Simulation summary

formula & symmetry & method & cell volume per atom [Å³/atom] \\
\hline
Na₄WO₅ & P-1, triclinic & r²SCAN & 11.9 \\
Mg₃AsP & R-3, rhombohedral & r2SCAN+rVV10 & 21.5 \\
Zr2CBi2 & P-3m1 & r2SCAN+rVV10 & 22.6 \\
Mn₄BeB₄ & Immm, orthorhombic & r²SCAN & 8.5 \\